Crystal	System	Theory	Remark	Computed band gap [eV]
Sr-site co-substituted SrHfO3 perovskite (1 Bi + 1 Na, 8-f.u. cell)	lowest arrangement found, stress-free, space group P1	DD-PBE0 on r²SCAN+rVV10 geometries	not checked against measurements; functionals give different space groups	5.8